hydroxylated bixbyite In2O3(111), with 3.4 bridging OH per nm², In atom (in C2H6In; bonded to 2 C, and to 2 O of the surface) of the adsorbed product of the step O-H* + InMe3 → O-InMe2* + CH4, coverage 0.56 per nm² by PBEsol ΔSCF on r2SCAN+rVV10 geometries (remark: its lab check passed, but had no case like this; the product may have lower forms) => core-level In 3d5/2 binding-energy shift (relative to the substrate's own line) 0.55 eV